DFT results

[r²SCAN ΔSCF on r²SCAN+rVV10 geometries] clean Si0.5Ge0.5(100)-p(2×2) with buckled dimers, surface Si atom (bonded to 3 Ge, and to C of the adsorbate; 0.4 Å below the adsorbate-free surface's top heavy atom) beside reacted InMe3 (split into CH3In (on Ge and Si), CH3 (on Ge) and CH3 (on Si)), surface concentration Γ = 0.82 nm⁻² (remark: its lab check passed, but had no case like this; one random arrangement of the alloy; other products may be lower): BE(Si 2p3/2) relative to E_vac of the surface prior to adsorption (single-line experimental calibration) = 104.33 eV, Si 2p3/2 binding energy shift relative to the substrate peak = 0.12 eV, initial-state contribution to the Si 2p3/2 core-level shift relative to the substrate peak = -0.04 eV, core-hole screening contribution to the Si 2p3/2 BE shift relative to the substrate signal = 0.16 eV
[optB88-vdW//rev-vdW-DF2] NH3* on PF3-precovered Ir(111), 2.9 PF3 nm⁻², A = 1.03 nm² (remark: the same calculation in rev-vdW-DF2 missed its lab check on clean surfaces): adsorption energy E_ads (negative = bound) = -1.33 eV, change in adsorption energy relative to the clean surface (positive = weaker binding) = -0.06 eV
[r²SCAN+rVV10] O-adsorbed Rh(111) (θ = 1.3 O/nm², initially adsorbate-free surface), cell area 0.75 nm² (remark: its electronic state is in doubt; r2SCAN+rVV10's magnetism here may be an artefact): average net Bader charge of O adatoms in fcc hollows, each bound to 3 Rh = -0.79 e, avg. O-Rh bond length (fcc hollow, added O bonded to 3 Rh) = 1.978 Å
[DD-PBE0 on HSE06 geometries] GaInO4Zn [P2/m], Tc substitutional on Ga, Ga and Zn ordered in rows, charge 0, spin 2, about Cs symmetry, nucleus: In with 6 O at 2.15 to 2.29 Å, 3.77 Å from the atom with the most spin (remark: the isotropic part lacks core polarization): Fermi contact hyperfine parameter a of ¹¹⁵In = 9.81 MHz, b(¹¹⁵In) (A∥ = a + 2b) = 0.72 MHz